DFT results

When orthorhombic tin selenide (space group Pnma) (+1.5% [010] uniaxial strain) is calculated with LDA (remark: doubtful), the hole effective mass m_h* harmonically averaged over directions is 0.226 m_e. Experimentally, unstrained SnSe (orthorhombic, distorted NaCl, Pnma) has a hole mass of 0.15 m_e.
We ran PBEsol+D3(BJ) on ordered InP₀.₆As₀.₄ (space group R3m) (remark: doubtful: the gap is so narrow that the bands may be inverted) and found that its hole effective mass m_h* harmonically averaged over directions is 0.065 m_e.
We ran rVV10 on HfZr3O8 (space group I-42m) (at 3 GPa) (remark: doubtful) and found that its hole effective mass m_h* harmonically averaged over directions is 1.237 m_e.
When ScYGa2N4 (space group R3m) is calculated with PBE, the hole effective mass m_h* harmonically averaged over directions is 0.482 m_e.